DFT results

VSiC₂(11-20) surface in R3m, no. 160, 9.2 Å slab | LDA | E_vac − E_F 4.77 eV
ordered Sn₀.₅₆₂₅Si₀.₄₃₇₅ in Cm, no. 8, Ga-on-Sn substitution (Ga_Sn) (site 4 of 7), 5.56% Ga doping | r²SCAN | calculated energy separation between the highest filled and lowest empty states 0.000 eV
FeAs₄(001) surface in C2/c, no. 15, 14.8 Å slab | SevenNet-0 (machine-learned potential) | E_surf 0.71 J m⁻²
ordered In₀.₇₅Al₀.₂₅N in P3m1, no. 156, neutral In vacancy (V_In) (site 3 of 3), 32-atom host supercell | SCAN | cell spin magnetic moment 3 μ_B | largest atomic spin magnetic moment 0.570 μ_B